Simulation summary

At the PBEsol level, Hf2SnSTe4Se in P1 (remark: doubtful: it includes the strain energy of another functional's geometry) shows a Hf2SnSSe5–Hf2SnSTe5 mixing energy (Cm endmembers as reference) of 8.142 meV atom⁻¹.